With DFT-HSE06, we obtain for BaYCuTe3 in Cmcm a calculated smallest direct band-gap energy Eg,dir of 1.52 eV and a calculated Eg^SOC of 0.96 eV.
With DFT-r2SCAN, we obtain for AuB5Hf2MgNa(0001) surface in P-3m1, no. 164 a work function of 3.30 eV.
Calculations on Cs2RbLi2Te2 in P4/nmm with r²SCAN+rVV10 yield a density ρ of 3.59 g/cc, an energy relative to the most stable decomposition products of 25 meV/atom, a crystal binding energy relative to isolated atoms of 2.58 eV per atom and a density of states at the Fermi level of 0.16 per eV per atom.
With DFT-r2SCAN, we obtain for GeLa3NiS7 in P1, no. 1 a heat of formation of -1.76 eV per atom.